{"formula": "monoclinic ZrO2", "sg": "P21/c", "case": "F atom occupying an O lattice site adjacent to an O vacancy defect (FO–VO), charge +1, on the O site with 4 Zr at 2.15 to 2.27 Å and the O site with 3 Zr at 2.05 to 2.16 Å, atom: Zr with 5 O at 2.05 to 2.21 Å and 1 F at 2.17 Å, 2.2 Å from the defect", "xc": "HSE06 ΔSCF on r²SCAN geometries", "remark": "such values missed their lab check, which had only other elements", "core-level Zr 3d binding-energy shift (relative to the perfect crystal) [eV]": -0.54}
{"formula": "amorphous ZrO2 sandwiched between TiN(001) electrodes with 5.2 additional O atoms/nm²", "case": "Zr atom (bonded to 7 O at 1.99 to 2.79 Å; bonded to the added O; 3.6 Å into the amorphous ZrO2 from the electrode's outer plane) at interstitial O (1.7 Å into the amorphous ZrO2 from the electrode's outer plane) in a stack", "xc": "PBEsol ΔSCF on r²SCAN geometries", "remark": "atoms' shifts narrowly missed their lab check; one small model of the interface; includes a wider rearrangement of the stack; atoms move off their sites; the shift's zero is unsure by a few tenths of an eV", "core-level Zr 3d binding-energy shift (relative to the mean line 3 to 5.5 Å from the metal in the amorphous ZrO2 without the defect) [eV]": -0.51, "initial-state part of the Zr 3d shift (relative to the mean line 3 to 5.5 Å from the metal in the amorphous ZrO2 without the defect) [eV]": -0.65, "final-state (screening) part of the Zr 3d shift (relative to the mean line 3 to 5.5 Å from the metal in the amorphous ZrO2 without the defect) [eV]": 0.14}
{"formula": "o-Hf0.5Zr0.5O2(100) on a-SiO2", "case": "Zr atom (bonded to 6 O at 2.01 to 2.53 Å; 2.0 Å from the defect's centre; 3.7 Å into the orthorhombic Hf0.5Zr0.5O2 from the interface) at an O vacancy (charge 0; 3.0 Å into the orthorhombic Hf0.5Zr0.5O2 from the interface) in a stack", "xc": "PBEsol ΔSCF on HSE06 geometries", "remark": "atoms' shifts narrowly missed their lab check; one small model of the interface; the alloy is an ordered stand-in", "core-level Zr 3d binding-energy shift (relative to the same atom without the defect) [eV]": -0.96, "initial-state part of the Zr 3d shift (relative to the same atom without the defect) [eV]": -0.31, "final-state (screening) part of the Zr 3d shift (relative to the same atom without the defect) [eV]": -0.65}
{"formula": "bilayer of a-ZrO2 on top of a-SiO2", "case": "Zr atom (bonded to 6 O at 1.95 to 2.21 Å; 0.1 Å into the amorphous ZrO2 from the interface) in a stack", "xc": "r²SCAN ΔSCF on HSE06 geometries", "remark": "atoms' shifts narrowly missed their lab check; one small model of the interface", "core-level Zr 3d binding-energy shift (relative to the mean line inside the amorphous ZrO2) [eV]": 0.08}
{"formula": "ZrHfO4", "sg": "Pc", "case": "Hf vacancy defect (VHf), polar orthorhombic phase, Hf and Zr in alternate (001) planes, charge -4, atom: Zr with 7 O at 1.96 to 2.43 Å, 3.6 Å from the defect", "xc": "r²SCAN ΔSCF", "remark": "such values missed their lab check, which had only other elements", "core-level Zr 3d binding-energy shift (relative to the perfect crystal) [eV]": -0.84, "initial-state part of the Zr 3d shift (relative to the perfect crystal) [eV]": -0.86, "final-state (screening) part of the Zr 3d shift (relative to the perfect crystal) [eV]": 0.02}
{"formula": "bilayer of a-ZrO2 on top of a-Al2O3", "case": "Zr atom (bonded to 6 O at 2.00 to 2.30 Å; 2.5 Å from the defect's centre; 5.0 Å into the amorphous ZrO2 from the interface) at an O vacancy (charge +2; 3.1 Å into the amorphous ZrO2 from the interface) in a stack", "xc": "r²SCAN ΔSCF on HSE06 geometries", "remark": "atoms' shifts narrowly missed their lab check; one small model of the interface; includes a wider rearrangement of the stack", "core-level Zr 3d binding-energy shift (relative to the same atom without the defect) [eV]": 0.27}
{"formula": "Pt(111)/amorphous ZrO2/Pt(111) stack", "case": "Zr atom (bonded to 6 O at 1.99 to 2.43 Å and 1 Pt at 3.26 Å; 2.9 Å into the amorphous ZrO2 from the electrode's outer plane) in a stack", "xc": "LAK ΔSCF on r²SCAN geometries", "remark": "atoms' shifts narrowly missed their lab check; one small model of the interface; the shift's zero is unsure by a few tenths of an eV", "core-level Zr 3d binding-energy shift (relative to the mean line 3 to 5.5 Å from the metal in the amorphous ZrO2) [eV]": -0.40}
{"formula": "orthorhombic-phase Hf0.5Zr0.5O2 with TiN(111) top and bottom electrodes and 5.6 O atoms added per nm²", "case": "Zr atom (bonded to 6 O at 2.06 to 2.38 Å; 2.1 Å from the defect's centre; 2.8 Å into the orthorhombic Hf0.5Zr0.5O2 from the electrode's outer plane that the polarization points away from) at an O vacancy (3.8 Å into the orthorhombic Hf0.5Zr0.5O2 from the electrode's outer plane that the polarization points away from) in a stack", "xc": "LAK ΔSCF on r²SCAN geometries", "remark": "atoms' shifts narrowly missed their lab check; one small model of the interface; the oxide has a head-to-head domain wall; without the defect, a final state screened by an electron from the metal, up to 1 eV under the poorly screened one; a final state screened by an electron from the metal, up to 1 eV under the poorly screened one", "core-level Zr 3d binding-energy shift (relative to the same atom without the defect) [eV]": -0.47}
{"formula": "o-Hf0.5Zr0.5O2(100) on a-Al2O3", "case": "Zr atom (bonded to 7 O at 1.99 to 2.53 Å; 1.1 Å into the orthorhombic Hf0.5Zr0.5O2 from the interface) in a stack", "xc": "PBEsol ΔSCF on HSE06 geometries", "remark": "atoms' shifts narrowly missed their lab check; one small model of the interface; the alloy is an ordered stand-in", "core-level Zr 3d binding-energy shift (relative to the mean line inside the orthorhombic Hf0.5Zr0.5O2) [eV]": -0.06, "initial-state part of the Zr 3d shift (relative to the mean line inside the orthorhombic Hf0.5Zr0.5O2) [eV]": -0.14, "final-state (screening) part of the Zr 3d shift (relative to the mean line inside the orthorhombic Hf0.5Zr0.5O2) [eV]": 0.08}
{"formula": "α-quartz SiO2", "case": "Zr atom occupying a Si lattice site adjacent to an O interstitial (Zr_Si–O_i), charge -2, atom: Zr with 5 O at 1.96 to 2.04 Å, part of the defect", "xc": "HSE06 ΔSCF on r²SCAN geometries", "remark": "such values missed their lab check, which had only other elements", "core-level Zr 3d binding-energy shift (relative to Zr on Si's site at charge 0) [eV]": -2.44}
{"formula": "ZrO2/SiO2 on Si(001)", "case": "Zr atom (bonded to 8 O at 2.09 to 2.48 Å; 2.2 Å into the amorphous ZrO2 from the SiO2/ZrO2 interface nearest the channel's upper face) in a stack", "xc": "HSE06 ΔSCF", "remark": "atoms' shifts narrowly missed their lab check; one small model of the interface; a final state kept from drawing electrons into an empty level", "core-level Zr 3d binding-energy shift (relative to the mean line inside the amorphous ZrO2) [eV]": 0.32}